DFT results

vertical Bi2Te3/MoS2 heterostructure of monolayers by r2SCAN+rVV10 → interlayer binding energy 15.4 meV Å⁻², interface spacing 3.49 Å, interface dipole energy -0.0842 eV
Im-3m Cr(100) on Fm-3m Al(100) by r2SCAN+rVV10 → work of separation 3.35 J m⁻², shortest nearest-neighbour distance across the interface 2.51 Å, contact potential difference V_CPD -0.531 eV
HfS3(001) [P21/m] on an AlInAs2(100) [P-4m2] [zincblende (110)] substrate by r2SCAN+rVV10 with HSE06 band edges → barrier height for holes going from HfS3 to AlInAs2 -1.36 eV, barrier height for electrons going from AlInAs2 to HfS3 -0.824 eV
BiOCl(001) [P4/nmm]/Ge(100) [Fd-3m] stack, coincidence cell 3 by r2SCAN+rVV10 → work of separation 0.437 J m⁻², shortest nearest-neighbour distance across the interface 2.53 Å, interface dipole potential 0.378 eV